Simulation summary

Ca2Pd6Sb3 (space group P-62m) was studied in DFT-r2SCAN, where its wavelength of the reflectance dip equals 670 nm and its R at the reflectance dip equals 52 %.
Zr3Ru2Ir (space group P4/mmm, #123) was studied in DFT-r2SCAN, where its wavelength of the reflectance dip equals 510 nm and its R at the reflectance dip equals 45 %.
V4InGeC2 (space group P-6m2, #187) was studied in DFT-r2SCAN, where its wavelength of the reflectance dip equals 720 nm and its R at the reflectance dip equals 48 %.
Within DFT-r2SCAN, Sc2MgRh (space group P4/mmm, #123) is found to have a wavelength of the reflectance dip of 410 nm and a R at the reflectance dip of 33 %.
SrGa2Al (space group Pnma, #62) was studied in DFT-r2SCAN, where its wavelength of the reflectance dip equals 740 nm and its R at the reflectance dip equals 49 %.
Y3Cu4Si4 (space group Immm, #71) was studied in DFT-r2SCAN, where its wavelength of the reflectance dip equals 550 nm and its R at the reflectance dip equals 45 %.
MgScSe2 (space group P-3m1) was studied in DFT-r2SCAN, where its wavelength of the reflectance dip equals 590 nm and its R at the reflectance dip equals 5 %.
Within DFT-r2SCAN, Ti8Al4CN3 (space group P-3m1, #164) is found to have a wavelength of the reflectance dip of 650 nm and a R at the reflectance dip of 43 %.
Within DFT-r2SCAN, La3Al4Sn2 (space group C2/m) is found to have a wavelength of the reflectance dip of 490 nm and a R at the reflectance dip of 45 %.
La6CO2N3 (space group C2/m, #12) was studied in DFT-r2SCAN, where its wavelength of the reflectance dip equals 650 nm and its R at the reflectance dip equals 16 %.
Within DFT-r2SCAN, Mg4Pd3Zn (space group P4/mmm, #123) is found to have a wavelength of the reflectance dip of 570 nm and a R at the reflectance dip of 68 %.
Fe2NiAl (space group P4/mmm, #123) was studied in DFT-r2SCAN, where its wavelength of the reflectance dip equals 550 nm and its R at the reflectance dip equals 52 %.